Computed values

At the DFT (r2SCAN) level, B6Co12La (#166) shows an absolute value of the nuclear quadrupole coupling constant of boron of 0.651 MHz and a highest pure quadrupole resonance frequency of boron of 0.345 MHz.

At the DFT (r2SCAN) level, MnRuSi2 (P4/mmm) shows an absolute value of the nuclear quadrupole coupling constant of ruthenium of 6.03 MHz, a highest pure quadrupole resonance frequency of ruthenium of 1.81 MHz, an EFG Vzz (Si) of 0.11 ×10²¹ V/m² and an asymmetry parameter of the electric field gradient at Si of 0.00.

At the r2SCAN+U level, Cu2F8KSn (#2) shows an absolute value of the nuclear quadrupole coupling constant of copper of 36.2 MHz, a highest pure quadrupole resonance frequency of copper of 20.8 MHz, an EFG Vzz (Sn) of -3.59 ×10²¹ V/m² and an asymmetry parameter of the electric field gradient at Sn of 0.93.

At the r2SCAN+rVV10 level, As4Cs2GeZn3 (#21) shows an absolute value of the nuclear quadrupole coupling constant of germanium of 11.9 MHz, a highest pure quadrupole resonance frequency of germanium of 1.98 MHz, an EFG Vzz (As) of 15.0 ×10²¹ V/m², an asymmetry parameter of the electric field gradient at As of 0.06, an absolute value of the nuclear quadrupole coupling constant of arsenic of 113 MHz and a highest pure quadrupole resonance frequency of arsenic of 56.4 MHz.

At the DFT (r2SCAN) level, MnNNi2Rh (#123) shows an absolute value of the nuclear quadrupole coupling constant of nitrogen of 1.07 MHz and a highest pure quadrupole resonance frequency of nitrogen of 0.806 MHz.

According to DFT (r2SCAN), Ti2BiAs (P63/mmc) has an absolute value of the nuclear quadrupole coupling constant of bismuth of 204 MHz, a highest pure quadrupole resonance frequency of bismuth of 34.0 MHz, an EFG Vzz (As) of 1.81 ×10²¹ V/m², an asymmetry parameter of the electric field gradient at As of 0.00, an absolute value of the nuclear quadrupole coupling constant of arsenic of 13.6 MHz and a highest pure quadrupole resonance frequency of arsenic of 6.80 MHz.

At the r2SCAN+rVV10 level, C7H3NO4Zn (#33) shows an absolute value of the nuclear quadrupole coupling constant of nitrogen of 3.18 MHz and a highest pure quadrupole resonance frequency of nitrogen of 2.47 MHz.

According to DFT (r2SCAN), Hf3Zr3NiSn2 (P-62m) has an absolute value of the nuclear quadrupole coupling constant of zirconium of 26.1 MHz, a highest pure quadrupole resonance frequency of zirconium of 7.47 MHz, an EFG Vzz (Ni) of 8.20 ×10²¹ V/m², an asymmetry parameter of the electric field gradient at Ni of 0.00, an absolute value of the nuclear quadrupole coupling constant of nickel of 32.1 MHz and a highest pure quadrupole resonance frequency of nickel of 16.1 MHz.